With PBEsol, we obtain for the (100) ordered W₀.₅Mo₀.₅ surface (space group #129) (6.7 Å thick layer) an electronic density of states near the Fermi level (within about 0.2 eV) of 0.867 states/eV per atom. With HISS, we obtain for beta-Nb2C (space group P-31m) an electronic density of states near the Fermi level (within about 0.2 eV) of 0.299 states/eV per atom. With optB86b-vdW, we obtain for the (100) surface of CaCoNiSi2 (space group I-4m2) (7.7 Å film) (remark: doubtful: the cells may differ in a second way, such as a distortion that only some of them made, so their differences needn't come from the stated change) an electronic density of states near the Fermi level (within about 0.2 eV) of 0.645 states/eV per atom. With EV93, we obtain for the (100) Co₃Pt₄Ni surface (space group #139) (9.4 Å thick layer) an electronic density of states near the Fermi level (within about 0.2 eV) of 1.145 states/eV per atom, a spin polarization around the Fermi energy of -66.48 % and a largest atomic spin magnetic moment of 2.169 Bohr magnetons. With PBEsol, we obtain for the (100) RhPtNi₂ surface (space group #119) (3.6 Å thick layer) an electronic density of states near the Fermi level (within about 0.2 eV) of 1.922 states/eV per atom and a largest atomic spin magnetic moment of 0.778 Bohr magnetons. With HISS, we obtain for the (110) Co₃Al surface (space group #225) (7.9 Å thick layer) (remark: doubtful: the cells may be in different spin or electronic states, so their differences needn't come from the stated change) an electronic density of states near the Fermi level (within about 0.2 eV) of 0.160 states/eV per atom, a spin polarization around the Fermi energy of 45.08 % and a largest atomic spin magnetic moment of 2.135 Bohr magnetons. Calculations on the (10-10) Ti₃Cu₄Si₂ surface (space group #189) (5.2 Å thick layer) with HISS yield an electronic density of states near the Fermi level (within about 0.2 eV) of 0.540 states/eV per atom. With HSE06, we obtain for the (100) BaAu₄As₂ surface (space group #12) (12.0 Å thick layer) an electronic density of states near the Fermi level (within about 0.2 eV) of 0.097 states/eV per atom. With vdW-DF3-opt2, we obtain for a sheet of PdTaF6 (space group C2/m) (1 layer) an electronic density of states near the Fermi level (within about 0.2 eV) of 0.603 states/eV per atom. With r2SCAN+rVV10, we obtain for Ti₃MoCo₂ (space group #123) an electronic density of states near the Fermi level (within about 0.2 eV) of 0.852 states/eV per atom. Calculations on the (110) Ca₂LaNi surface (space group #99) (7.5 Å thick layer) with PBEsol yield an electronic density of states near the Fermi level (within about 0.2 eV) of 0.968 states/eV per atom. Calculations on the (110) RhPdZnGa surface (space group #216) (17.0 Å thick layer) with HSE06 yield an electronic density of states near the Fermi level (within about 0.2 eV) of 0.305 states/eV per atom. Calculations on a nanosheet of Mo₂ReSe₆ (space group #8) (2-layer slab) with r2SCAN+SOC yield an electronic density of states near the Fermi level (within about 0.2 eV) of 0.454 states/eV per atom. Calculations on the (110) surface of MoPAs (space group C2/m) (8.9 Å film) with HSE06 yield an electronic density of states near the Fermi level (within about 0.2 eV) of 0.343 states/eV per atom. With HSE12, we obtain for the (001) SrBiAs surface (space group #63) (10.8 Å thick layer) (remark: doubtful) an electronic density of states near the Fermi level (within about 0.2 eV) of 0.358 states/eV per atom. Calculations on the (110) surface of AuInSn (space group F-43m) (4.7 Å film) with HSE06 (remark: doubtful) yield an electronic density of states near the Fermi level (within about 0.2 eV) of 0.477 states/eV per atom. Calculations on the (001) Ta₅NbMo₆ surface (space group #71) (6.8 Å thick layer) with LDA yield an electronic density of states near the Fermi level (within about 0.2 eV) of 1.102 states/eV per atom. With SCAN+rVV10, we obtain for the (100) YSc₂ZrSb₂ surface (space group #107) (4.2 Å thick layer) an electronic density of states near the Fermi level (within about 0.2 eV) of 1.651 states/eV per atom. Calculations on the (110) Sr₄Mg₃Al surface (space group #123) (8.6 Å thick layer) with HSE06 (remark: doubtful) yield an electronic density of states near the Fermi level (within about 0.2 eV) of 0.851 states/eV per atom. Calculations on the (110) La₃Au₂Si₄ surface (space group #12) (7.9 Å thick layer) with v2-sregTM yield an electronic density of states near the Fermi level (within about 0.2 eV) of 0.383 states/eV per atom. With HISS, we obtain for the (100) surface of Mn3Ga2Al2 (space group C2/m) (12.1 Å film) an electronic density of states near the Fermi level (within about 0.2 eV) of 0.344 states/eV per atom, a spin polarization around the Fermi energy of -35.46 % and a largest atomic spin magnetic moment of 4.209 Bohr magnetons. Calculations on the (11-20) surface of SrGa5 (space group P6/mmm) (9.1 Å film) with vdW-DF2 (remark: doubtful) yield an electronic density of states near the Fermi level (within about 0.2 eV) of 0.550 states/eV per atom. Calculations on VCrMnSi (space group #216) with OFR2 (remark: doubtful) yield an electronic density of states near the Fermi level (within about 0.2 eV) of 0.643 states/eV per atom, an average Fermi velocity of 2.240 10⁵ m/s, a spin polarization around the Fermi energy of -96.31 % and a largest atomic spin magnetic moment of 1.524 Bohr magnetons. Calculations on a thin film exposing the (100) face of SrScIn (with a thickness of about 7 Å, orientation given in the ordered crystal's own axes) with HSEsol yield an electronic density of states near the Fermi level (within about 0.2 eV) of 0.689 states/eV per atom.